Simulation summary

According to DFT (PBEsol), Zn2HfSnO6 (P21/c) (+3% biaxial strain in the (010) plane) has an a-axis length of 5.466 Å, a unit-cell parameter b of 5.227 Å, a lattice constant c of 9.717 Å, a calculated density of 7.562 g/cm^3, an average nearest-neighbor distance ⟨d_NN⟩ of 2.035 Å and a min. Sn–1NN distance of 2.039 Å. At the DFT (PBEsol) level, KLaPbNbO6 (F-43m) (under an applied pressure of 2.5 GPa) shows an a-axis length of 8.317 Å, a calculated density of 6.629 g/cm^3, an average nearest-neighbor distance ⟨d_NN⟩ of 2.173 Å and an average nearest-neighbor distance at the 6-coordinate Pb site of 2.210 Å. According to DFT (PBEsol), AgGaSeTe (Cc) (+2.4% equibiaxial strain in (001)) has an a-axis length of 8.824 Å, a unit-cell parameter b of 8.824 Å, a lattice constant c of 7.048 Å, a calculated density of 5.845 g/cm^3, an average nearest-neighbor distance ⟨d_NN⟩ of 2.538 Å and a min. Se–1NN distance of 2.448 Å. According to DFT (PBEsol), ScV (R-3m) (remark: doubtful) has an a-axis length of 2.904 Å, a lattice constant c of 14.18 Å, a calculated density of 4.614 g/cm^3 and an average nearest-neighbor distance ⟨d_NN⟩ of 2.897 Å. According to DFT (PBEsol), Ag5NiSn2 (Pmmn) (+0.8% equibiaxial strain in (100)) has an a-axis length of 4.610 Å, a unit-cell parameter b of 5.792 Å, a lattice constant c of 10.36 Å, a calculated density of 10.04 g/cm^3, an average nearest-neighbor distance ⟨d_NN⟩ of 2.808 Å and a min. Ag–1NN distance of 2.786 Å. According to PBE+U, Rb2MnI6O18 (R-3) has an a-axis length of 11.61 Å and a lattice constant c of 11.70 Å. At the r2SCAN meta-GGA level, AuAg9InSn (P4mm) (-2% uniaxial strain parallel to [001]) shows an a-axis length of 4.251 Å, a lattice constant c of 12.04 Å, a calculated density of 10.70 g/cm^3, an average nearest-neighbor distance ⟨d_NN⟩ of 2.905 Å, a min. Sn–1NN distance of 2.944 Å and a longest Sn–X distance (X = first-shell neighbor) of 3.006 Å. According to r2SCAN meta-GGA, Sc2CO (R-3m) (-0.8% equibiaxial strain in (0001)) has an a-axis length of 3.217 Å, a lattice constant c of 15.94 Å, a calculated density of 4.112 g/cm^3, an average nearest-neighbor distance ⟨d_NN⟩ of 2.267 Å, a min. O–1NN distance of 2.317 Å and a longest O–X distance (X = first-shell neighbor) of 2.317 Å.